Computed values

aminated monoclinic HfO2(001), with 3.8 bridging NH2 and 3.8 bridging OH per nm², band of the rock of NH2 bonded to two Hf (4 modes per cell), A_cell = 1.1 nm² by PBEsol (remark: such values missed their lab check in r2SCAN+rVV10) => ω_harm (intensity-weighted mean) 560 cm-1
V₈C₇ (space group P4₃32, No. 212) by rev-vdW-DF2 (remark: not checked against measurements) => heat of formation at 298 K from harmonic phonons -0.632 eV per atom
adsorbed SiH₂CH₃ on Si-terminated NbSi₂(101̄2) by rev-vdW-DF2 => q_ads (Bader) -0.37 e, adsorption-induced work function shift Δφ for a surface area of 1.53 nm² per adsorbate -0.28 eV, harmonic ν_max of the adsorbate 3033 cm-1
amorphous silicon nitride with 20 at.% incorporated H (SiN:H, simulated as Si₄₄N₆₂H₂₆), reaction Si-N + HF → Si-F + H-N of one molecule with one Si-N bond, a single typical 1.76 Å bond between the attacked Si (bound to 4 N) and the leaving N (bound to 3 Si, angles to the bond 120° and 122°) by r2SCAN on r2SCAN+rVV10 geometries (remark: not checked against measurements; the glass is a bond-switching model) => insertion energy of the intact molecule from the gas phase to a site beside the bond in the empty glass -0.22 eV
(CH₃)₃CNH* on N/Ti-terminated TiN(100) by rev-vdW-DF2 => shortest N-Ti distance (adsorbate N, surface Ti) 1.96 Å, C–C bond distance in the adsorbate 1.54 Å, intra-adsorbate C–N bond length 1.47 Å
Pd₂Al₃ (space group P3̄m1, No. 164), Al vacancy by r²SCAN (remark: this method missed its lab check on diffusion in compounds) => basal-plane migration energy 1.14 eV, sum of defect formation energy and basal-plane migration barrier, stoichiometric crystal at 300 °C 3.12 eV, migration barrier along c 1.18 eV, Q∥c (formation plus migration), stoichiometric crystal at 300 °C 3.16 eV
gas-phase electron-impact dissociative ionization TiI + e⁻ → Ti⁺ + I + 2e⁻ by PBE0-D3(BJ)//ωB97X-D3(BJ) (remark: not checked against measurements; includes a large, rough spin-orbit shift) => Eth (thermochemical, 0 K) 9.76 eV
a-In–Ga–Zn–O with cation ratio In:Ga:Zn = 4:2:3, O atom (bonded to 3 In; 3.04 Å from the defect) at an O vacancy (charge 0; the missing O was bonded to 1 In, 1 Ga and 1 Zn; nearest metals Ga at 1.5 Å, Zn at 1.6 Å, In at 2.1 Å, In at 3.2 Å and In at 3.4 Å) by HSE06 on r2SCAN geometries (remark: such values missed their lab check; a learned potential made the glass) => electric quadrupole coupling constant C_Q of the O-17 nucleus -3.81 MHz
rutile-type TiO₂ with 2 substitutional Ga on the Ti sublattice and 1 vacancy on the O sublattice per 8-formula-unit cell, film orientation: (001), biaxial strain: -2%, space group: Cm, configuration: lowest in energy found by DD-PBE0 on r2SCAN+rVV10 geometries (remark: not checked against measurements) => calculated band gap 3.51 eV
gas-phase ligand exchange MoH2Cp2 + Al(CH3)3 → MoH2(CH3)Cp + Al(CH3)2Cp by PBE0-D3(BJ) on a saddle from the learned potential OrbMol-v2 (remark: not checked against measurements; DFT didn't confirm this saddle) => transition-state energy without ZPE or thermal corrections vs. the free reactants (singlet route, step 1 of 2) 203.0 kJ mol⁻¹
ordered Si₀.₅Ge₀.₅ (space group F4̄3m, No. 216), Si primary knock-on atom (PKA), 22.6 eV PKA bonded to 4 Ge, 144-atom supercell, 0 K, recoil along [1 1 0.17], 28° from the direction to a bonded neighbor, impact parameter 0.5 Å relative to the Si atom 3.9 Å ahead, single trajectory by RPBE on r2SCAN geometries (remark: not checked against measurements) => excess energy of the relaxed damaged cell over the undamaged cell 2.60 eV
clean Ru(0001) surface, reaction HfCp(NMe2)3 → C11H22HfN3* + H* (by C-H scission; HfCp(NMe2)3 = (cyclopentadienyl)tris(dimethylamido)hafnium) at a full inhibitor layer of thiophene (bound by thiophene → C4H4S*; 2.5 per nm²), slab cell with a surface area of 1.57 nm² by r2SCAN+rVV10 (remark: not checked against measurements) => apparent activation energy relative to the separated reactants -0.29 eV, activation barrier from the adsorbed state 0.71 eV, increase in TS energy caused by the inhibitor, relative to the uninhibited surface, each at its best site 2.76 eV, final-state energy with products adsorbed, relative to reactants at infinite separation -0.39 eV
aqueous conversion of [In(OH)(H2O)5]²⁺ (octahedral, singlet) to [In(OH)(H2O)6]²⁺ (pentagonal bipyramidal, singlet), liquid water as the balancing species by LC-ωPBE-D3(BJ)/SMD//B3LYP-D4 with no outer waters (remark: not checked against measurements) => standard free energy change ΔG° at 25 °C 23.0 kJ mol⁻¹
bare W(110), HfCl4 adsorbed on a full inhibitor layer of 1,3-dimethylimidazol-2-ylidene (bound by IMe → C5H7N2* + ½ H2; 3.4 per nm²), less one molecule per cell,, 1.48 nm² cell, gas at 10 Pa by transition-state theory on optB88-vdW//r2SCAN+rVV10 (remark: not checked against measurements; a better pose may have been missed; with estimated vibrations) => log10 of the equilibrium site occupancy (fraction of sites) by the intact molecule at 250 °C, neglecting reactions -6.0
the reaction AlCl2F* → AlCl2* + F* on Al/Ni-terminated NiAl(110) by r2SCAN+rVV10//rev-vdW-DF2 (remark: this method puts whole depositions too far uphill) => energy change of the surface reaction, each species adsorbed on its own 0.73 eV
diamond cubic silicon, complex of C at a substitutional site and C at an interstitial site, charge -1, spin 1/2, about C2v symmetry, nucleus: Si with 4 Si at 2.34 to 2.36 Å, 5.49 Å from the atom with the most spin, mean of 4 alike by HSE06 (remark: the isotropic part lacks core polarization) => Fermi-contact hyperfine coupling a for silicon-29 -9.75 MHz, ²⁹Si anisotropic HFCC A_aniso (A∥ = A_iso + 2A_aniso) -0.91 MHz
Hf on W's site in amorphous WN, mean over sites by r²SCAN (remark: not checked against measurements; a learned potential made the glass) => substitution energy relative to bulk Hf and bulk W -2.60 eV
anatase TiO2 with 1 Al for Ti and 1 P for Ti in 8 formula units, lowest arrangement found, stress-free, space group P1, the ideal anatase cell's axes a ≤ b by LDA (remark: the same calculation in r2SCAN+rVV10 missed its lab check) => polar soft-mode frequency ωSM along a 292 cm-1, soft-mode frequency along the b axis 107 cm-1, soft-mode frequency (E ∥ c) 256 cm-1, soft-mode share of the a-axis lattice permittivity 0.20, soft-mode dielectric strength normalised to the sum over all polar phonons (E ∥ b) 0.11, Δε_soft/ε_ion along c 0.18
RuAl (ruthenium aluminide) (space group Pm3̄m, No. 221), Cl-on-Al substitution by r²SCAN => relaxation volume in a 216-site supercell 2.2 Å^3, minimum interatomic distance between the defect atom and Ru 2.35 Å, off-center displacement of the Cl defect atom 0.32 Å, Bader charge on the Cl point-defect atom -0.53 e
dehydrated amorphous SiO₂ with 1.4 free OH groups per nm² and strained, exposed Si atoms, reaction Si3H8 → SiH(SiH3)2* + H* (opening one of the surface's Si-O bonds), 10 Pa gas pressure, 1.45 nm² cell by transition-state theory on optB88-vdW//r2SCAN+rVV10 (remark: r2SCAN+rVV10 missed its lab check on sticking probabilities; one patch of a glass that a learned potential made; the product can fall back, so it assumes a further step that takes 1 s; the slab has a lower form) => log10 of the net turnover frequency in s⁻¹ at 150 °C, neglecting competing reactions 0.3, log10 of the net turnover frequency in s⁻¹ at 250 °C, neglecting competing reactions 0.0, log10 of the net turnover frequency in s⁻¹ at 350 °C, neglecting competing reactions -0.3, log10 of the net turnover frequency in s⁻¹ at 450 °C, neglecting competing reactions -1.6
amorphous Ta₂O₅ surface with an OH density of 4.7 nm⁻², ethanol adsorbed, slab cell with a surface area of 1.27 nm² by optB88-vdW//r2SCAN+rVV10 (remark: not checked against measurements; one patch of a glass that a learned potential made; the slab has a lower form) => energy of molecular adsorption, with negative values meaning bound -1.24 eV
AlOF (amorphous), reaction Al(hfac)3* → Al vacancy + Al(hfac)3(g) at a top Al atom (originally bonded to 4 F and 2 O), rebuilt surface geometry, in-plane cell area 1.39 nm² by RPBE//r2SCAN+rVV10 (remark: not checked against measurements; a state may be metastable; crowded by its periodic images; one site of one small amorphous model) => E_des of the etch product -1.55 eV
SiI₃OC(CH₃)(CHC(CH₃)(O))(a) → SiI₂OC(CH₃)(CHC(CH₃)(O))(a) + I(a) on CoSi₂ (111) with Si termination by RPBE//rev-vdW-DF2 (remark: a lower, chelated state may have been missed; the reactant is unbound in this method, so this means little) => ETS − EIS, with the adsorbed reactant as initial state 0.59 eV
interstitial chlorine in amorphous indium gallium zinc oxide (In:Ga:Zn = 5:1:3), site-averaged, EF at the CBM, relative to ½Cl₂ by HISS (remark: a learned potential made the glass; not checked against measurements) => formation energy in charge state -1 -0.94 eV
adsorbate-free wurtzite-type ZnO(101̄0), O atom (in ClMoO2; bonded to Mo, and to Zn of the surface) of the adsorbed product of the step MoO2Cl2 → MoO2Cl* + Cl*, 0.75 nm⁻² coverage by HSE06 ΔSCF on r2SCAN+rVV10 geometries (remark: not checked against measurements; the product may have lower forms; less sure, as electrons probably drifted into a level that the hole pulls down) => O 1s binding energy shift relative to O bonded to Mo in gas-phase MoO₂Cl₂ -2.20 eV
molybdenite (molybdenum(IV) sulfide) (space group P6₃/mmc, No. 194), La-on-Mo substitution, using elemental reference phases for the atomic chemical potentials by r2SCAN+rVV10 with HSE06 band edges (remark: not converged with the cell's size; not checked against measurements) => defect formation energy at mid-gap 2.00 eV, most stable charge state with the Fermi level at midgap -2 e
a-In–Ga–Zn–O with cation ratio In:Ga:Zn = 2:2:1, O atom (bonded to 3 In; 3.31 Å from the defect) at interstitial H (charge -1; as a hydroxyl; nearest metals In at 2.6 Å, In at 2.8 Å, In at 2.9 Å, Ga at 3.0 Å and In at 3.1 Å) by r²SCAN (remark: such values missed their lab check; a learned potential made the glass; the structure isn't a minimum in HSE06; metals trap two of the electrons, and in HSE06 such forms are almost never as stable as charge +1; includes a lasting rearrangement of the glass) => electric quadrupole coupling constant C_Q of the O-17 nucleus 6.79 MHz, asymmetry parameter of the nuclear quadrupole interaction 0.17
polar orthorhombic (Pca21) ZrO2 with In on 12.5% of the cation sites and compensating vacancies on 3.12% of the O sites, stress-free, one quasi-random Zr28In4O62 cell, uniform polarization reversal with oxygen crossing the cation planes, through Pbcm by r2SCAN+rVV10 (remark: this method missed its lab check; real films switch at far lower fields) => theoretical intrinsic coercivity from the steepest slope of the polarization-reversal path, forward 13.8 MV/cm, intrinsic coercive field from the maximum slope of the switching path, backward 13.6 MV/cm
reaction Ta(N(CH3)2)4N* + H* → Ta(N(CH3)2)3N* + HN(CH3)2* on N-terminated ε-TaN(10-11) by rev-vdW-DF2 => d(Ta–N) at the transition state for the bond being cleaved 2.59 Å, N–H distance in the transition state, forming bond 1.24 Å, abs(ν_imag) at the TS, rigid slab 722 cm-1, Q_ads^TS (Bader, net) -1.04 e, ZPE difference between transition state and initial state -0.02 eV
gas-phase dissociative electron attachment e⁻ + SiH(NMe2) → Si(NMe2) + H⁻ by CCSD(T)//ωB97X-D3(BJ) (remark: not checked against measurements) => Eth (thermochemical, 0 K) 2.50 eV
RhSi (rhodium silicide) (space group P2₁3, No. 198), Si_Rh-V_Rh pair by RPBE (remark: the same calculation in r2SCAN missed its lab check on diffusion in compounds; a lower path may exist) => barrier height for migration 2.49 eV, Q (formation plus migration), stoichiometric crystal at 300 °C 6.92 eV
amorphous In-Ga-Zn oxide (In:Ga:Zn = 2:1:1), O atom (bonded to 2 In and 2 Zn; 2.99 Å from the defect) at interstitial H (charge -1; as a hydroxyl; nearest metals In at 2.6 Å, In at 2.7 Å, Zn at 2.8 Å, Ga at 2.8 Å and Zn at 3.2 Å) by LAK on r2SCAN geometries (remark: such values missed their lab check; a learned potential made the glass; it may ionize in a larger cell; metals trap two of the electrons, and in HSE06 such forms are almost never as stable as charge +1) => electric quadrupole coupling constant C_Q of the O-17 nucleus 1.78 MHz